DFT results

Ir₂Si in Pnma, Ru on the Ir site (site 1 of 2), 1 in 16 / optB88-vdW (remark: doubtful: it includes the strain energy of another functional's geometry) / substitution energy: -0.09 eV